Computed values

Within ωB97M-V/SMD//B3LYP-D4 with 12 explicit outer waters, the aqueous equilibrium [In(H2O)6]³⁺ + C3H6NO2⁻ ⇌ [In(C3H7NO2)(OH)(H2O)4]²⁺ + H2O (ligand, in any protonation state: L-alaninate) (remark: this method missed its lab check; the method's mean absolute error on like measurements is 2.5 log units; a structure keeps a stray imaginary mode) is found to have a log10 of the complex formation constant at 25 °C of 9.3 and a standard Gibbs free energy of reaction at 25 °C of -52.9 kJ mol⁻¹.
Within PBE0-D3(BJ)/SMD//B3LYP-D4 with 12 explicit outer waters, the complex formation step C$_2$H$_3$N$_3$ + [Rh(H$_2$O)$_6$]³⁺ ⇌ [Rh(C$_2$H$_3$N$_3$)(H$_2$O)$_5$]³⁺ + H$_2$O in aqueous medium (ligand, in any protonation state: 1,2,4-triazole) (remark: the same calculation in ωB97M-V/SMD missed its lab check; the method's mean absolute error on like measurements is 3.3 log units) is found to have a log10 of the complex formation constant at 25 °C of 10.1.
Within PBE0-D3(BJ)/SMD//B3LYP-D4 with 12 explicit outer waters, the substitution of NH$_2$OH for H$_2$O in aqueous [Fe(NH$_2$OH)(H$_2$O)$_5$]²⁺ to form [Fe(NH$_2$OH)$_2$(H$_2$O)$_4$]²⁺ (ligand, in any protonation state: hydroxylamine) (remark: the same calculation in ωB97M-V/SMD missed its lab check; the method's mean absolute error on like measurements is 3.3 log units) is found to have a log10 of the complex formation constant at 25 °C of 2.2.
Within LC-ωPBE-D3(BJ)/SMD//B3LYP-D4 with no outer waters, the ligand-exchange equilibrium [Hg(C$_3$H$_4$N$_2$)(H$_2$O)$_5$]²⁺ + C$_3$H$_4$N$_2$ ⇌ [Hg(C$_3$H$_4$N$_2$)$_2$(H$_2$O)$_2$]²⁺ + 3 H$_2$O in water (ligand, in any protonation state: pyrazole) (remark: the same calculation in ωB97M-V/SMD missed its lab check; the method's mean absolute error on like measurements is 10.4 log units) is found to have a log10 of the complex formation constant at 25 °C of 11.0.
Within LC-ωPBE-D3(BJ)/SMD//B3LYP-D4 with no outer waters, the aqueous equilibrium [Ce(H2O)8]³⁺ + C2H3O3⁻ ⇌ [Ce(C2H3O3)(H2O)7]²⁺ + H2O (ligand, in any protonation state: glycolate) (remark: the same calculation in ωB97M-V/SMD missed its lab check; the method's mean absolute error on like measurements is 10.4 log units) is found to have a log10 of the complex formation constant at 25 °C of 4.7.
the aqueous equilibrium [NiI(H2O)5]⁺ + I⁻ ⇌ [NiI2(H2O)4] + H2O was studied in LC-ωPBE-D3(BJ)/SMD//B3LYP-D4 with no outer waters (remark: the same calculation in ωB97M-V/SMD missed its lab check; the method's mean absolute error on like measurements is 10.4 log units), where its log10 of the complex formation constant at 25 °C equals 2.0.
the formation of [Sc(C$_2$O$_4$)$_2$(H$_2$O)$_3$]⁻ from [Sc(C$_2$O$_4$)(H$_2$O)$_5$]⁺ and C$_2$O$_4$²⁻ in aqueous solution with release of 2 H$_2$O (ligand, in any protonation state: oxalate) was studied in DLPNO-CCSD(T)/CBS//B3LYP-D4 plus ωB97M-V/SMD solvation with no outer waters (remark: the same calculation in ωB97M-V/SMD missed its lab check; the method's mean absolute error on like measurements is 9.5 log units), where its log10 of the complex formation constant at 25 °C equals 17.3.
Within r2SCAN-D4/SMD//B3LYP-D4 with 12 explicit outer waters, the reaction [V(H$_2$O)$_6$]³⁺ + NO$_3$⁻ ⇌ [V(NO$_3$)(H$_2$O)$_5$]²⁺ + H$_2$O in aqueous solution (ligand, in any protonation state: nitrate) (remark: the same calculation in ωB97M-V/SMD missed its lab check; the method's mean absolute error on like measurements is 2.9 log units) is found to have a log10 of the complex formation constant at 25 °C of -3.2.
the ligand-exchange equilibrium [Cd(C$_2$H$_7$NO)(H$_2$O)$_4$]²⁺ + C$_2$H$_7$NO ⇌ [Cd(C$_2$H$_7$NO)$_2$(H$_2$O)$_2$]²⁺ + 2 H$_2$O in water (ligand, in any protonation state: ethanolamine) was studied in ωB97M-V/SMD//B3LYP-D4 with 12 explicit outer waters plus a DLPNO-CCSD(T) correction found without them (remark: the same calculation in ωB97M-V/SMD missed its lab check; the method's mean absolute error on like measurements is 2.3 log units), where its log10 of the complex formation constant at 25 °C equals 3.7.
the aqueous equilibrium [Co(H2O)6]²⁺ + C7H3NO4²⁻ ⇌ [Co(C7H3NO4)(H2O)3] + 3 H2O (ligand, in any protonation state: dipicolinate) was studied in r2SCAN-D4/SMD//B3LYP-D4 with 12 explicit outer waters (remark: the same calculation in ωB97M-V/SMD missed its lab check; the method's mean absolute error on like measurements is 2.9 log units; a structure keeps a stray imaginary mode), where its log10 of the complex formation constant at 25 °C equals 11.8.
the formation of [Ce(SO$_3$)(H$_2$O)$_7$]⁺ and H$_2$O from [Ce(H$_2$O)$_8$]³⁺ and SO$_3$²⁻ in aqueous solution (ligand, in any protonation state: sulfite) was studied in ωB97M-V/C-PCM//B3LYP-D4 with no outer waters (remark: the same calculation in ωB97M-V/SMD missed its lab check), where its log10 of the complex formation constant at 25 °C equals 30.5.
Within PBE0-D3(BJ)/SMD//B3LYP-D4 with no outer waters, the aqueous equilibrium [Pt(H2O)4]²⁺ + C10H12N2O8⁴⁻ ⇌ [Pt(C10H12N2O8)]²⁻ + 4 H2O (ligand, in any protonation state: ethylenediaminetetraacetate) (remark: the same calculation in ωB97M-V/SMD missed its lab check; the method's mean absolute error on like measurements is 10.0 log units) is found to have a log10 of the complex formation constant at 25 °C of 61.0.
[NiBr(H$_2$O)$_5$]⁺ + Br⁻ ⇌ [NiBr$_2$(H$_2$O)$_4$] + H$_2$O in water was studied in ωB97M-V/C-PCM//B3LYP-D4 with no outer waters (remark: the same calculation in ωB97M-V/SMD missed its lab check), where its log10 of the complex formation constant at 25 °C equals 2.7.
Within LC-ωPBE-D3(BJ)/SMD//B3LYP-D4 with no outer waters, the complex formation step NH$_3$ + [Rh(NH$_3$)$_5$(H$_2$O)]³⁺ ⇌ [Rh(NH$_3$)$_6$]³⁺ + H$_2$O in aqueous medium (remark: the same calculation in ωB97M-V/SMD missed its lab check; the method's mean absolute error on like measurements is 10.4 log units) is found to have a log10 of the complex formation constant at 25 °C of 10.6.
the aqueous equilibrium [Cu(H2O)6]²⁺ + C6H12NO4⁻ ⇌ [Cu(C6H12NO4)(H2O)2]⁺ + 4 H2O (ligand, in any protonation state: bicinate) was studied in ωB97M-V/SMD//B3LYP-D4 with no outer waters (remark: this method missed its lab check; the method's mean absolute error on like measurements is 9.3 log units), where its log10 of the complex formation constant at 25 °C equals 22.6 and its standard Gibbs free energy of reaction at 25 °C equals -128.9 kJ mol⁻¹.
the aqueous equilibrium [Ga(H2O)6]³⁺ + C6H15NO3 ⇌ [Ga(C6H15NO3)(H2O)5]³⁺ + H2O (ligand, in any protonation state: triethanolamine) was studied in r2SCAN-D4/SMD//B3LYP-D4 with 12 explicit outer waters (remark: the same calculation in ωB97M-V/SMD missed its lab check; the method's mean absolute error on like measurements is 2.9 log units), where its log10 of the complex formation constant at 25 °C equals 6.7.
the binding of C$_3$H$_2$O$_4$²⁻ to [Cd(C$_3$H$_2$O$_4$)(H$_2$O)$_6$] in water to give [Cd(C$_3$H$_2$O$_4$)$_2$(H$_2$O)$_3$]²⁻ and 3 H$_2$O (ligand, in any protonation state: malonate) was studied in ωB97M-V/C-PCM//B3LYP-D4 with no outer waters (remark: the same calculation in ωB97M-V/SMD missed its lab check), where its log10 of the complex formation constant at 25 °C equals 14.1.
the formation of [Ga(C$_5$H$_7$NO$_4$)(H$_2$O)$_3$]⁺ from [Ga(H$_2$O)$_6$]³⁺ and C$_5$H$_7$NO$_4$²⁻ in aqueous solution with release of 3 H$_2$O (ligand, in any protonation state: L-glutamate) was studied in LC-ωPBE-D3(BJ)/SMD//B3LYP-D4 with no outer waters (remark: the same calculation in ωB97M-V/SMD missed its lab check; the method's mean absolute error on like measurements is 10.4 log units), where its log10 of the complex formation constant at 25 °C equals 33.7.
the conversion of aqueous [Zn(H$_2$O)$_6$]²⁺ to [Zn(C$_6$H$_8$N$_3$O$_2$)(H$_2$O)$_3$]⁺ with uptake of one C$_6$H$_8$N$_3$O$_2$⁻ and loss of 3 H$_2$O (ligand, in any protonation state: L-histidinate) was studied in PBE0-D3(BJ)/SMD//B3LYP-D4 with no outer waters (remark: the same calculation in ωB97M-V/SMD missed its lab check; the method's mean absolute error on like measurements is 10.0 log units), where its log10 of the complex formation constant at 25 °C equals 18.9.
the aqueous-phase ligand exchange [La(H$_2$PO$_4$)(H$_2$O)$_8$]²⁺ + H$_2$PO$_4$⁻ → [La(H$_2$PO$_4$)$_2$(H$_2$O)$_7$]⁺ + H$_2$O (ligand, in any protonation state: phosphate) was studied in ωB97M-V/SMD//B3LYP-D4 with no outer waters (remark: this method missed its lab check; the method's mean absolute error on like measurements is 9.3 log units), where its log10 of the complex formation constant at 25 °C equals 5.5 and its standard Gibbs free energy of reaction at 25 °C equals -31.4 kJ mol⁻¹.
Within ωB97M-V/SMD//B3LYP-D4 with 12 explicit outer waters, the formation of [VO(C$_2$H$_5$O$_7$P$_2$)(OH)(H$_2$O)$_2$]²⁻ and 2 H$_2$O from aqueous [VO(H$_2$O)$_5$]²⁺ and C$_2$H$_4$O$_7$P$_2$⁴⁻ (ligand, in any protonation state: 1-hydroxyethane-1,1-diphosphonate) (remark: this method missed its lab check; the method's mean absolute error on like measurements is 2.5 log units; a structure keeps a stray imaginary mode) is found to have a log10 of the complex formation constant at 25 °C of 19.3 and a standard Gibbs free energy of reaction at 25 °C of -110.2 kJ mol⁻¹.
the complex formation step C$_3$H$_4$N$_2$ + [Cr(C$_3$H$_4$N$_2$)(H$_2$O)$_5$]³⁺ ⇌ [Cr(C$_3$H$_4$N$_2$)$_2$(H$_2$O)$_4$]³⁺ + H$_2$O in aqueous medium (ligand, in any protonation state: pyrazole) was studied in r2SCAN-D4/SMD//B3LYP-D4 with no outer waters (remark: the same calculation in ωB97M-V/SMD missed its lab check; the method's mean absolute error on like measurements is 10.1 log units), where its log10 of the complex formation constant at 25 °C equals 3.8.
Within ωB97M-V/C-PCM//B3LYP-D4 with no outer waters, the formation of [V(C$_2$H$_6$O$_7$P$_2$)(H$_2$O)$_4$]⁺ from [V(H$_2$O)$_6$]³⁺ and C$_2$H$_6$O$_7$P$_2$²⁻ in aqueous solution with release of 2 H$_2$O (ligand, in any protonation state: 1-hydroxyethane-1,1-diphosphonate) (remark: the same calculation in ωB97M-V/SMD missed its lab check) is found to have a log10 of the complex formation constant at 25 °C of 39.9.
the inner-sphere complexation of [FeBr(H$_2$O)$_5$]²⁺ with Br⁻ in water to give [FeBr$_2$(H$_2$O)$_4$]⁺ and H$_2$O was studied in PBE0-D3(BJ)/SMD//B3LYP-D4 with 12 explicit outer waters (remark: the same calculation in ωB97M-V/SMD missed its lab check; the method's mean absolute error on like measurements is 3.3 log units), where its log10 of the complex formation constant at 25 °C equals -1.1.
the conversion of aqueous [Bi(H$_3$SiO$_4$)(H$_2$O)$_7$]²⁺ to [Bi(H$_3$SiO$_4$)$_2$(H$_2$O)$_3$]⁺ with uptake of one H$_3$SiO$_4$⁻ and loss of 4 H$_2$O (ligand, in any protonation state: silicate) was studied in PBE0-D3(BJ)/SMD//B3LYP-D4 with 12 explicit outer waters (remark: the same calculation in ωB97M-V/SMD missed its lab check; the method's mean absolute error on like measurements is 3.3 log units; a structure keeps a stray imaginary mode), where its log10 of the complex formation constant at 25 °C equals 11.3.
Within PBE0-D3(BJ)/SMD//B3LYP-D4 with 12 explicit outer waters, the aqueous equilibrium [Al(C6H4O2)2(H2O)2]⁻ + C6H4O2²⁻ ⇌ [Al(C6H4O2)3]³⁻ + 2 H2O (ligand, in any protonation state: catecholate) (remark: the same calculation in ωB97M-V/SMD missed its lab check; the method's mean absolute error on like measurements is 3.3 log units) is found to have a log10 of the complex formation constant at 25 °C of 10.9.